{"compound": "Ir3Fe", "space_group": "Pm-3m, cubic", "system": "+2.25% uniaxial strain along [110], other dimensions held", "method": "r²SCAN", "net magnetic moment [μB per atom]": 0.00}
{"compound": "CaSc2FeSe6", "space_group": "R-3", "method": "sX-LDA", "net magnetic moment [μB per atom]": 0.55}
{"compound": "OsSe2Br12", "space_group": "C2/m, monoclinic", "method": "r²SCAN", "net magnetic moment [μB per atom]": 0.13}
{"compound": "defect chalcopyrite manganese gallium selenide", "method": "DFT-LDA", "net magnetic moment [μB per atom]": 0.71}
{"compound": "BaFePtP2", "space_group": "F222", "method": "TM", "net magnetic moment [μB per atom]": 0.00}
{"compound": "In3Pu", "space_group": "P4/mmm, tetragonal", "method": "PBEsol+SOC", "remark": "not the ground state", "net magnetic moment [μB per atom]": 0.00}
{"compound": "Mg6FeGe2", "space_group": "P-62m, hexagonal", "system": "-4.5% biaxial strain in the (11-20) plane", "method": "HSE", "net magnetic moment [μB per atom]": 0.30}
{"compound": "MnTaVGe", "space_group": "F-43m, cubic", "system": "on the lattice of VCrMnGe", "method": "r²SCAN", "remark": "doubtful: the cells may be in different spin or electronic states, so their differences needn't come from the stated change", "net magnetic moment [μB per atom]": 0.70}